Calculated properties

When an O vacancy with added 2 H near the interface of monoclinic HfO2(001) on amorphous SiO2 (2.5 Å into the monoclinic HfO2 from interface 1) is calculated with HISS (remark: one site in one model; not checked against measurements), the binding energy (positive if bound) relative to 2 free H atoms (charge +2 before and after) is 5.90 eV, the binding energy (positive if bound) relative to 2 free H atoms (charge +1 before and after) is 4.99 eV, the binding energy (positive if bound) relative to 2 free H atoms (charge 0 before and after) is 5.60 eV, the binding energy (positive if bound) relative to 2 free H atoms (charge -1 before and after) is 5.42 eV, the binding energy (positive if bound) relative to 2 free H atoms (charge -2 before and after) is 5.86 eV and the binding energy (positive if bound) relative to 2 free H atoms (Fermi level at mid-gap of monoclinic HfO2) is 5.90 eV.
When defect complex V_O + 2 H near the heterointerface of an amorphous ZrO2 film on amorphous SiO2 (a-ZrO2 side of interface 1, d = 0.3 Å) is calculated with hybrid DFT (HSE06) (remark: one site in one model; a lower structure may be missing; the passivant doesn't stay bonded at the defect; a nearby site is lower; a lower state of another sort isn't counted; an unsure charge correction; not checked against measurements), the binding energy (positive if bound) relative to 2 free H atoms (Fermi level at the VBM of amorphous ZrO2) is 10.22 eV and the binding energy (positive if bound) relative to 2 free H atoms (Fermi level at mid-gap of amorphous ZrO2) is 5.16 eV.